First-principles data

Calculations on trigonal Pt13Te23 (P31m, trigonal) with r²SCAN+rVV10 yield a formation energy of -0.39 eV/atom.
With DFT-r2SCAN, we obtain for trigonal TiSi2N4 (P-3m1, trigonal) a volumetric mass density of 3.64 g/cm3, an energy above the lowest-energy combination of other phases of 101 meV per atom and a cohesive energy (E_coh) of 6.05 eV/atom.
With DFT-r2SCAN, we obtain for tetragonal CeThO4 (I4_1/amd, tetragonal) a volumetric mass density of 8.60 g/cm3, an energy above the lowest-energy combination of other phases of 8 meV per atom and a cohesive energy (E_coh) of 7.49 eV/atom.
With r²SCAN+rVV10, we obtain for trigonal WAsPSe2 (P3m1, trigonal) a formation energy of -0.33 eV/atom.
With r²SCAN+U, we obtain for tetragonal SrLaAlVO6 (I-4m2, tetragonal) an energy above the lowest-energy combination of other phases of 23 meV per atom.
With r²SCAN+rVV10, we obtain for monoclinic Cs2RbBi2Ta3O12 (Cm, monoclinic) a volumetric mass density of 7.79 g/cm3, an energy above the lowest-energy combination of other phases of 91 meV per atom and a cohesive energy (E_coh) of 5.76 eV/atom.
Calculations on a cubic MgPdAu6(111) slab (Fm-3m, cubic) (slab: large) with the study of adsorption in BEEF-vdW (on RPBE's structures) yield a BEEF-vdW ensemble spread of the H* binding energy of 0.11 eV, a BEEF-vdW ensemble standard deviation of the CO adsorption energy of 0.14 eV and a standard deviation of E_ads(H) − E_ads(CO) over the BEEF-vdW ensemble of 0.10 eV.
Calculations on monoclinic HfNb2Te9 (P2_1/m, monoclinic) with r²SCAN+rVV10 yield a formation energy of -0.51 eV/atom.
Calculations on the (111) surface of Na6SbP (I41/amd) with DFT-r2SCAN (remark: perhaps lowered by a distortion) yield an E_surf of 0.39 J/m2.
With DFT-HSE06, we obtain for triclinic NaGdCd10O8S4 (P1, triclinic) a theoretical band gap of 1.60 eV.
With DFT-r2SCAN, we obtain for a stannite Ag2ZnSnS4(001) slab an E_vac − E_VBM of 5.29 eV.
With DFT-r2SCAN, we obtain for a tetragonal CoSn2(312) slab (I4/mcm, tetragonal) an E_surf of 0.79 J/m2.